Computed values

HSE06 predicts that TiBa₄P₄ in P4̄3n has a calculated band gap of 1.7 eV.
r2SCANh gives RhAl15Bi8As8 in C2 a calculated band gap of 0.5 eV.
r2SCANh predicts that YAl7Te16O44 in P1 has a calculated band gap of 4.1 eV.
G0W0 with spin-orbit coupling gives RbGe₃As₃ in Pnma a calculated band gap of 1.7 eV.
r2SCAN gives RuLa₁₆O₁₆Se₃S₈ in Cm a calculated band gap of 1.1 eV.
r2SCAN+D4 gives AlGeSe₃ in P3̄1m a calculated band gap of 1.7 eV.
HSE06 predicts that In₇BSe₂₀ in Cm has a calculated band gap of 1.8 eV.
r2SCAN gives Be₅Co₃ in Cmmm a calculated band gap of 0.0 eV.